At the DFT (r2SCAN) level, lanthanum bismuth telluride (LaBi3Te6) (C2/m) shows a modulus of rigidity (G) of 11 GPa and a Young's modulus (Y) of 27 GPa. At the BEEF-vdW level, TiPt6Ga intermetallic (P4/mmm) shows a formation energy from the elements of -0.65 eV/atom. At the DFT (r2SCAN) level, the (100) Ag16MgCd7Si8S32 surface (Cm) shows a surface energy per unit area of 0.23 J/m^2. At the the study of a defect (r2SCAN, against HSE06's band edges) level, interstitial H in Ag2GeO3 (P212121) shows a defect formation energy (DFE) with E_F at the center of the band gap, under defect-favoring growth conditions of 0.66 eV. According to optB86b-vdW, aluminum telluride (Al2Te3) (Pmmn) has a formation energy from the elements of -0.41 eV/atom. Experiment gives Al2Te3 (phase not stated) a formation enthalpy of -78 kcal/mol (298 K, combustion microbomb calorimetry). At the DFT (r2SCAN) level, CuCd2GaTe4 (I-42m) shows a formation energy from the elements of -0.43 eV/atom. At the DFT (r2SCAN) level, CaPd2In (P63/mmc) shows a density of 7.40 g/cm³, an E_hull (compound itself excluded from the hull) of 9 meV atom⁻¹, a cohesive energy (E_coh) of 3.89 eV/atom and a N(E_F) of 0.41 per eV per atom. According to DFT (r2SCAN), the (111) facet of ZrTiIr intermetallic (Pnma) has a surface energy per unit area of 2.18 J/m^2.